clean m-HfO2(001), N atom (bonded to H and 2 Si; donating an H bond to O) of intact adsorbed SiMe3(NHSiMe3), adsorbed at an areal density of 0.95/nm²; r2SCAN ΔSCF on r2SCAN+rVV10 geometries (remark: its lab check passed, but had no case like this; the surface is metastable, as it has a lower form; at best metastable, as a reacted form is lower; a bond of the surface opens); BE(N 1s) relative to E_vac of the surface prior to adsorption (single-line experimental calibration): 402.85 eV